LDA predicts that Li3Au in No. 221 has a D(E) averaged from about 0.2 eV below to about 0.2 eV above E_F of 0.332 states/eV per atom.
r2SCAN+rVV10 gives Zr6Sn2O in P-3m1 a D(E) averaged from about 0.2 eV below to about 0.2 eV above E_F of 0.766 states/eV per atom.
OFR2 gives RhZr4Ge in No. 97 a D(E) averaged from about 0.2 eV below to about 0.2 eV above E_F of 0.989 states/eV per atom.
r2SCAN gives InCuSn2 in No. 123 a D(E) averaged from about 0.2 eV below to about 0.2 eV above E_F of 0.407 states/eV per atom, a free-carrier plasma energy averaged over all directions of 9.195 eV, an intraband plasma energy for polarisation parallel to the basal plane of 9.387 eV, a c-axis Drude plasma frequency of 8.799 eV, a directionally averaged resistivity–mean free path product of 8.143 10⁻¹⁶ Ω m² and an ab-plane ρ × λ of 7.839 10⁻¹⁶ Ω m².
HSE06 predicts that InNiRh2B in No. 123 (remark: doubtful: the average over energy may be far from the value at the Fermi level itself, and can even change the other way) has a D(E) averaged from about 0.2 eV below to about 0.2 eV above E_F of 0.092 states/eV per atom.
r2SCAN+SOC predicts that Hf2CN in No. 58 has a D(E) averaged from about 0.2 eV below to about 0.2 eV above E_F of 0.274 states/eV per atom.
SCAN gives platinum silicide (PtSi) in No. 12 a D(E) averaged from about 0.2 eV below to about 0.2 eV above E_F of 0.282 states/eV per atom and an average electron speed at the Fermi level of 11.02 10⁵ m/s.
MS1 predicts that VP4 in C2/c has a D(E) averaged from about 0.2 eV below to about 0.2 eV above E_F of 0.463 states/eV per atom.
r2SCAN gives MoMn5 in No. 12 (remark: doubtful) a D(E) averaged from about 0.2 eV below to about 0.2 eV above E_F of 0.630 states/eV per atom, a spin polarization P close to the Fermi level of -7.68 % and a maximum local spin moment of 3.550 μB.
PBEsol gives W4TaTi in No. 65 a D(E) averaged from about 0.2 eV below to about 0.2 eV above E_F of 0.656 states/eV per atom, a G_Hill of 104.8 GPa, a Young's modulus E in the Hill approximation of 276.8 GPa, a free-carrier plasma energy averaged over all directions of 6.250 eV, a directionally averaged resistivity–mean free path product of 8.374 10⁻¹⁶ Ω m² and a Hill-averaged Poisson ratio of 0.321.
r2SCAN+rVV10 gives NiFe2Mn2 in No. 107 (uniaxial [001] strain of +0.5%) a D(E) averaged from about 0.2 eV below to about 0.2 eV above E_F of 0.594 states/eV per atom, a spin polarization P close to the Fermi level of -52.19 % and a maximum local spin moment of 3.848 μB.
HSE06 predicts that AgCoTe4 in No. 10 (P = 0.5 GPa) has a D(E) averaged from about 0.2 eV below to about 0.2 eV above E_F of 0.279 states/eV per atom.
LDA predicts that CoPdO2 delafossite (ε_biax = +1.6% in the (10-10) plane) has a D(E) averaged from about 0.2 eV below to about 0.2 eV above E_F of 0.237 states/eV per atom and an average electron speed at the Fermi level of 3.821 10⁵ m/s.
r2SCAN gives Ag2Au3 in No. 12 (ε_biax = -2.4% in the (001) plane) a D(E) averaged from about 0.2 eV below to about 0.2 eV above E_F of 0.267 states/eV per atom and an average in-plane stress (tensile positive) of -2.630 GPa.
SCAN+rVV10 predicts that V2AlC MAX phase in P63/mmc (+1.5% uniaxial strain along [1-100]) has a D(E) averaged from about 0.2 eV below to about 0.2 eV above E_F of 0.542 states/eV per atom, an elastic strain energy of 2.229 meV/atom and a longitudinal stress in uniaxial tension (+) or compression (−) of 4.196 GPa.
HISS+SOC gives Au2YAs2 in No. 164 a D(E) averaged from about 0.2 eV below to about 0.2 eV above E_F of 0.228 states/eV per atom.